Calculated properties

1. Pt2NiCu3 (C2/m), (110) surface, slab thickness = 10.1 Å: r2SCAN+rVV10 density of states N(E) averaged over approximately EF ± 0.2 eV 0.751 states/eV per atom
2. InGa2B2Sb5 (Cm), neutral V_Ga (site 2 of 2), 30-atom simulation cell: r²SCAN density of states N(E) averaged over approximately EF ± 0.4 eV 0.220 states/eV per atom
3. CaPtIn5 (P4/mmm), Ag_In (11-fold site), on 1 of 20 sublattice sites: MACE-MPA-0 (machine-learned potential) energy of substitution 0.2 eV
4. CaCO3-IIIb (P-1), (010) surface, 12.1 Å film: HISS electron affinity (EA) 1.0 eV
5. MgHfSb (P4/nmm), (001) surface, slab thickness = 14.7 Å: GGA-PBEsol density of states N(E) averaged over approximately EF ± 0.2 eV 0.304 states/eV per atom
6. Ta2WMo5N8 (P3m1), Bi_Mo (site 2 of 5), 20% Bi substitution: r2SCAN+rVV10 density of states N(E) averaged over approximately EF ± 0.4 eV 0.402 states/eV per atom
7. PbBiO2F (P2_1/m): HSE formation energy per atom -1.5 eV per atom
8. Sn2Si7C (R3m), neutral C_Si (site 5 of 7), 40-atom simulation cell: r²SCAN density of states N(E) averaged over approximately EF ± 0.4 eV 0.097 states/eV per atom